NaGdO2 in I41/amd; r2SCAN; separation of the two highest valence bands in the VBM spin channel 0.00 eV
LaNiIrGe2 in I-4m2; r2SCAN; interband ε2 at 3 eV 10; interband ε2 at 5 eV 8.7
HoOsB2 in Pnma; r2SCAN; stiffness matrix element C44 177 GPa; stiffness matrix element C55 155 GPa; stiffness matrix element C66 108 GPa
La2Cu2Al in P4/mbm; r2SCAN; volume 23.2 Å3/atom